When the Cu(111)/double-layer graphene coincidence interface containing C (substituting for Cu 2.0 Å from the interface plane, one solute atom per 0.66 nm², matched at 12:13 surface cells, rotated by 16.1°, graphene strained by -1.5% and -1.5%) is calculated with r²SCAN+rVV10 (remark: not checked against measurements; an idealized interface, with no sites tried inside the graphene), the E$_{seg}$ vs. interstitial solute in bulk Cu (E$_{seg}$ < 0: segregation favored) is 0.41 eV.

When C impurity at the coincidence interface of (111)-oriented Cu and (0001)-oriented Ti (substituting for Cu on the interface plane, one solute atom per 0.66 nm², matched at 4:3 surface cells, rotated by 30°, Ti strained by -0.6% and -0.6%) is calculated with r²SCAN (remark: not checked against measurements; an idealized interface, with no sites tried inside the Ti; a lower, rearranged form isn't counted; the solute relaxes over 1 Å off that site), the E$_{seg}$ vs. interstitial solute in bulk Cu (E$_{seg}$ < 0: segregation favored) is -0.83 eV.

When N segregant at the coincidence interface between Cu(111) and β-Si$_{3}$N$_{4}$(0001) (solute coverage 1 atom per 0.50 nm², 9:1 coincidence cell, 0° rotation, Si$_{3}$N$_{4}$ strained -0.3% and -0.3%) is calculated with r²SCAN (remark: not checked against measurements; an idealized interface, with no sites tried inside the Si3N4), the impurity segregation energy at the preferred site with respect to an interstitial position in bulk Cu (negative = exothermic) is -1.94 eV.

We ran r²SCAN on sigma-5 (310)[001] symmetric tilt grain boundary in fcc Cu with B impurity (on a Cu site at a distance of 1.1 Å from the grain boundary plane, 1 solute atom per 0.81 nm² of boundary) (remark: this method missed its lab check) and found that its E$_{seg}$ vs. interstitial solute in bulk Cu (E$_{seg}$ < 0: segregation favored) is -0.79 eV.

When H at the Cu(111)/C-terminated 3C-SiC($\bar{1}$$\bar{1}$$\bar{1}$) coincidence interface (solute coverage 1 atom per 0.72 nm², 13:9 coincidence cell, 13.9° rotation, SiC strained -1.4% and -1.4%) is calculated with PBEsol (remark: not checked against measurements; an idealized interface, with no sites tried inside the SiC), the impurity segregation energy at the preferred site with respect to an interstitial position in bulk Cu (negative = exothermic) is -0.20 eV.

We ran r²SCAN on O at the coincidence interface of Cu(111) with N-terminated TiN(111) (substituting on the most compressed Cu site, one solute atom per 0.66 nm², matched at 4:3 surface cells, rotated by 30°, TiN strained by -2.4% and -2.4%) (remark: not checked against measurements; an idealized interface, with no sites tried inside the TiN) and found that its E$_{seg}$ vs. interstitial solute in bulk Cu (E$_{seg}$ < 0: segregation favored) is -0.16 eV.

We ran r²SCAN on H at the coincidence interface of Cu(111) with O-terminated α-quartz SiO2(0001) (substituting on the most open Cu site, one solute atom per 0.66 nm², matched at 4:1 surface cells, rotated by 0°, SiO2 strained by 2.8% and 2.8%) (remark: not checked against measurements; an idealized interface, with no sites tried inside the SiO2; the solute relaxes over 1 Å off that site) and found that its E$_{seg}$ vs. interstitial solute in bulk Cu (E$_{seg}$ < 0: segregation favored) is -1.19 eV.